Formula; Symmetry; Case; Theory; Result; measured
Sr2Mg(BO3)2; C2/m; -; r2SCAN; "volumetric mass density 4.23 g/cm³; energy relative to competing phases -27 meV per atom; E_coh 6.21 eV/atom"; -
NiBe2B2; P4/mbm; -; PBE; "volumetric mass density 4.23 g/cm³; energy relative to competing phases 147 meV per atom; E_coh 5.01 eV/atom; DOS at the Fermi level 0.21 per eV per atom"; -
Cr5MnAs2; P-4m2; no spin; PBE; "volumetric mass density 8.12 g/cm³; E_coh 3.84 eV/atom; DOS at the Fermi level 0.98 per eV per atom"; -
hexagonal SnCl2; #176; -; r²SCAN+rVV10; "volumetric mass density 3.86 g/cm³; energy relative to competing phases 5 meV per atom; E_coh 3.24 eV/atom"; "SnCl2 (Pnma): cohesive energy 3.13 eV per atom (heats of formation); SnCl2 (orthorhombic, Pnma): density 3.9 g/cm³"
NpOsGa; Imma; -; PBE; "volumetric mass density 15.49 g/cm³; energy relative to competing phases 35 meV per atom; E_coh 5.50 eV/atom; DOS at the Fermi level 1.86 per eV per atom"; -
triclinic Sr2CoSbO6; #2; -; PBE; "volumetric mass density 5.82 g/cm³; energy relative to competing phases 75 meV per atom; E_coh 4.87 eV/atom"; -
O3-type KCrO2; -; -; r2SCAN; "volumetric mass density 4.28 g/cm³; E_coh 4.65 eV/atom"; -
orthorhombic LiEuBi; #62; -; r²SCAN+rVV10; "volumetric mass density 7.52 g/cm³; energy relative to competing phases -87 meV per atom; E_coh 3.16 eV/atom; DOS at the Fermi level 0.11 per eV per atom"; -
monoclinic SnPO4; #5; -; r²SCAN+rVV10; "volumetric mass density 4.33 g/cm³; energy relative to competing phases 37 meV per atom; E_coh 5.22 eV/atom"; -
triclinic Ca2Hf5O12; #2; -; PBE; "volumetric mass density 7.93 g/cm³; energy relative to competing phases 25 meV per atom"; -
orthorhombic CsZnMoF6; #74; -; r²SCAN+U; "volumetric mass density 4.46 g/cm³; energy relative to competing phases -19 meV per atom"; -
NaLiBe2As2; P-3m1; -; r²SCAN+rVV10; "volumetric mass density 3.25 g/cm³; energy relative to competing phases 15 meV per atom; E_coh 3.31 eV/atom"; -
tetragonal LiNiCoF6; #102; -; r²SCAN+U; "volumetric mass density 4.14 g/cm³; energy relative to competing phases -2 meV per atom"; -
rhombohedral K4Cu4Sn5Sb7; #160; -; r2SCAN; "volumetric mass density 5.21 g/cm³; energy relative to competing phases 21 meV per atom; E_coh 2.90 eV/atom; DOS at the Fermi level 0.30 per eV per atom"; -
rhombohedral Na2CrMoS4; #166; -; r2SCAN; "volumetric mass density 3.65 g/cm³; energy relative to competing phases 40 meV per atom; E_coh 4.01 eV/atom"; -
monoclinic LiBe2H5; #3; -; PBE; "volumetric mass density 0.69 g/cm³; energy relative to competing phases 27 meV per atom; E_coh 2.69 eV/atom"; -
K2NaAlF6; Fm-3m; -; r²SCAN+U; "volumetric mass density 3.04 g/cm³; energy relative to competing phases -47 meV per atom"; density 2.99 g/cm³ (elpasolite, given as specific gravity)
monoclinic LuCu5S4; #12; -; r2SCAN; "volumetric mass density 6.22 g/cm³; E_coh 4.28 eV/atom"; LuCu5S4 (hexagonal Cu5RTe4 type): density 5.77 g/cm³ (direct density measurement)
monoclinic TlThF5; #12; -; r2SCAN; "volumetric mass density 7.48 g/cm³; E_coh 5.50 eV/atom"; -
hexagonal BaBe3O4; #182; -; r2SCAN; "volumetric mass density 4.39 g/cm³; E_coh 6.04 eV/atom"; -
HfTe; R-3m; -; r²SCAN+rVV10; "volumetric mass density 9.47 g/cm³; E_coh 4.95 eV/atom; DOS at the Fermi level 0.71 per eV per atom"; -
orthorhombic Zr5Nb2O12; #44; -; r2SCAN; "volumetric mass density 5.53 g/cm³; energy relative to competing phases 137 meV per atom; E_coh 7.25 eV/atom"; -
orthorhombic BiHgO2I; #62; -; r²SCAN+rVV10; "volumetric mass density 7.69 g/cm³; E_coh 2.89 eV/atom"; -
rhombohedral K2Sn(OH)6; #148; -; PBE; "volumetric mass density 2.99 g/cm³; energy relative to competing phases -28 meV per atom; E_coh 3.82 eV/atom"; density 3.197 g/cm³ (trigonal)
orthorhombic K2S3; #36; -; r2SCAN; "volumetric mass density 2.12 g/cm³; energy relative to competing phases -24 meV per atom; E_coh 3.07 eV/atom"; density 2.1 g/cm³
NaLi2Si; P63/mmc; -; r2SCAN; "volumetric mass density 1.32 g/cm³; energy relative to competing phases 221 meV per atom; E_coh 2.21 eV/atom; DOS at the Fermi level 0.58 per eV per atom"; -
rhombohedral CaCo12B6; #166; -; r2SCAN; "volumetric mass density 7.22 g/cm³; energy relative to competing phases 33 meV per atom; E_coh 5.24 eV/atom; DOS at the Fermi level 0.55 per eV per atom"; -
orthorhombic HClO; #19; -; rev-vdW-DF2; "volumetric mass density 1.57 g/cm³; energy relative to competing phases 142 meV per atom"; -
hexagonal RbVF3; #194; -; r²SCAN+rVV10; "volumetric mass density 4.11 g/cm³; energy relative to competing phases 87 meV per atom; E_coh 4.73 eV/atom"; -
hexagonal FrCaI3; #194; -; r²SCAN+rVV10; "volumetric mass density 4.66 g/cm³; energy relative to competing phases 13 meV per atom"; -
monoclinic NaV2O4; #12; -; PBE; "volumetric mass density 3.82 g/cm³; energy relative to competing phases 58 meV per atom; E_coh 5.71 eV/atom; DOS at the Fermi level 0.42 per eV per atom"; -
tetragonal MgBeSi; #129; -; r2SCAN; "volumetric mass density 2.28 g/cm³; energy relative to competing phases 109 meV per atom; E_coh 3.39 eV/atom; DOS at the Fermi level 0.18 per eV per atom"; -